Computed values

Formula  Symmetry  Functional  E$_f$ [eV atom⁻¹]
HgBiAs  Pmn21  r²SCAN+rVV10  -0.01